Calculated properties

When tetragonal In3Ni12Nb in P4/mmm, tetragonal is calculated with DFT-PBE, the atomic volume is 12.8 Å3/atom.